DFT results

formula & space group & case & theory & volume [Å³/atom] \\
\hline
Ti₂Co₃Al₃ & P4̄m2 & - & EAM (force field) & 14.7 \\
WSSe & P3m1 & uniaxially strained by -0.75% along [112̄0] & PET-MAD-S 1.6+D3(BJ) (machine-learned potential) & 19.2 \\